Computed values

crystal, space group, case, functional, remark, result
La₂AlSi₂, Immm, -, HISS, -, V/N 23.4 Å³/atom
Mg₄Sc₄ZnCu, Cmmm, -, DFT (PBEsol), doubtful: it relaxed to a cell whose proportions differ from the given one's by over 8%, electronic density of states near the Fermi level (within about 0.4 eV) 0.950 states/eV per atom; Hill-averaged shear modulus G_H 27.83 GPa; Hill Young's modulus E_H 71.38 GPa; max. Γ phonon freq. (computed cell) 251.4 cm⁻¹; alloy formation enthalpy from the I4/mmm parent compounds Mg₂Sc₂Cu and Mg₂Sc₂Zn 7.449 meV/atom; Hill-averaged Poisson ratio 0.282
ordered Hf₀.₅Ti₀.₅Zn, P4mm, -, DFT (PBEsol), -, θ_D from the mean sound velocity 326.3 K
In₂BP₃, I4̄m2, uniaxial [001] strain of -1.5%, DFT (PBEsol), without LO-TO splitting, ω_max(Γ) 602 cm⁻¹
PbGe₂Si₅, P3m1, -, SCAN, doubtful: it includes the strain energy of another functional's geometry, E_form 0.15 eV/atom
In5B2Sb3As4, R3m, -, DFT-LDA, doubtful: it includes the strain energy of another functional's geometry, E_form 0.19 eV/atom
alpha-VIr, Cmmm, -, r2SCAN meta-GGA, -, electronic density of states near the Fermi level (within about 0.2 eV) 0.503 states/eV per atom; ⟨v_F⟩ 3.124 10⁵ m/s
LiAgGa2Te4, I-4, -, DFT (PBEsol), -, electron band mass 0.12 m₀